the reaction Rh(C2H4)2(acac)* → Rh(C2H4)2* + acac* on Rh(111) precovered with 10.2 H per nm² (1.57 nm² cell, acac: acetylacetonate) was studied in harmonic transition-state theory on r²SCAN+rVV10//rev-vdW-DF2 (remark: the same calculation in rev-vdW-DF2 missed its lab check on clean surfaces' barriers; the slab's lower magnetic state isn't used; may be too fast, as any rise to the separated fragments isn't counted), where its log10 k_f(200 °C) in s⁻¹ equals 7.7, its log10 k_f(300 °C) in s⁻¹ equals 8.8 and its log10 k_f(400 °C) in s⁻¹ equals 9.5.
Within harmonic transition-state theory on optB88-vdW//rev-vdW-DF2, CH₂C(ads) → CHC(ads) + H(ads) on Ir(111) at a N precoverage of 3.9 nm⁻² (surface cell area 1.03 nm²) (remark: the same calculation in rev-vdW-DF2 missed its lab check on clean surfaces' barriers) is found to have a log10 k_f(200 °C) in s⁻¹ of -3.3, a log10 k_f(300 °C) in s⁻¹ of -0.3, a log10 k_f(400 °C) in s⁻¹ of 1.7 and a log10 of the reverse rate coefficient in s⁻¹ per surface site at 300 °C, for unit coverages of the reacting species of 6.2.